First-principles data

We ran RPBE + harmonic transition-state theory on rescaled r2SCAN geometries and vibrations on diffusion of interstitial argon in Ni2Si (dinickel silicide) in Pnma, no. 62 (Ar sitting on an Si site, Si displaced, lowest-diffusivity direction, parallel to [001]) (remark: not checked against measurements; the whole cell distorts with the interstitial, so it may depend much on the cell's size; the small cell strains the interstitial, raising its energy; the small cell strains the saddle, raising its energy; one hop wasn't confirmed by a DFT saddle, so a barrier may be higher; a lower path may have been missed; most of the impurity would be trapped at vacancies, so a measured diffusivity would be lower; reaching this path from the most stable site may cost more) and found that its log10 of the diffusion coefficient in m²/s at 100 °C is -19.9, its log10 of the diffusion coefficient in m²/s at 400 °C is -14.2, its log10 of the diffusion coefficient in m²/s at 800 °C is -11.6, its diffusion Ea (local Arrhenius slope, 400 °C) is 0.95 eV and its log₁₀[D₀/(m² s⁻¹)] at 400 °C is -7.1. We ran r2SCAN + harmonic transition-state theory on diffusion of interstitial iodine in W (tungsten) in Pm-3n, no. 223 (remark: not checked against measurements; the small cell strains the interstitial, raising its energy; the small cell strains the saddle, raising its energy; most of the impurity would be trapped at vacancies, so a measured diffusivity would be lower) and found that its log10 of the diffusion coefficient in m²/s at 100 °C is -17.3, its log10 of the diffusion coefficient in m²/s at 400 °C is -12.7, its log10 of the diffusion coefficient in m²/s at 800 °C is -10.6, its diffusion Ea (local Arrhenius slope, 400 °C) is 0.76 eV and its log₁₀[D₀/(m² s⁻¹)] at 400 °C is -7.0. When diffusion of interstitial carbon in RuTi intermetallic in Pm-3m, no. 221 is calculated with RPBE + harmonic transition-state theory on rescaled r2SCAN geometries and vibrations (remark: not checked against measurements), the log10 of the diffusion coefficient in m²/s at 100 °C is -29.4, the log10 of the diffusion coefficient in m²/s at 400 °C is -19.2, the log10 of the diffusion coefficient in m²/s at 800 °C is -14.4, the diffusion Ea (local Arrhenius slope, 400 °C) is 1.71 eV and the log₁₀[D₀/(m² s⁻¹)] at 400 °C is -6.4. When diffusion of interstitial argon in Ni2Al3 intermetallic in P-3m1, no. 164 (direction of minimum diffusion coefficient: [001]) is calculated with RPBE + harmonic transition-state theory on rescaled r2SCAN geometries and vibrations (remark: not checked against measurements; one saddle of the network is mostly a move of host atoms, with an assumed prefactor; most of the impurity would be trapped at vacancies, so a measured diffusivity would be lower; reaching this path from the most stable site may cost more), the log10 of the diffusion coefficient in m²/s at 100 °C is -43.0, the log10 of the diffusion coefficient in m²/s at 400 °C is -26.2, the log10 of the diffusion coefficient in m²/s at 800 °C is -18.5, the diffusion Ea (local Arrhenius slope, 400 °C) is 2.78 eV and the log₁₀[D₀/(m² s⁻¹)] at 400 °C is -5.4.